First-principles data

When the band of the Si-O stretch of O bonded to Hf and Si (mixed with the Hf-O stretch of O bonded to Hf and Si; one mode per cell) at the reacting site before the step O-HfCl3* + HCOOH → O-HfCl2(O2CH)* + HCl (earlier: HfCl4 binds at O-H and loses Cl as HCl) on α-cristobalite SiO2(101) with a single-silanol density of 4.9 nm⁻² (1.6 nm² cell) is calculated with PBEsol, the average interatomic distance in the bonds that stretch is 1.629 angstrom.